[DFT (PBEsol)] SrMg2Ag intermetallic (space group Cmcm, #63): ΔH_f = -0.22 eV atom⁻¹
[DFT-LDA] hafnium nitride (HfN) (space group P-62m, #189), +1.5% isotropic strain within the (0001) plane: D(E) averaged from about 0.2 eV below to about 0.2 eV above E_F = 0.639 states/eV per atom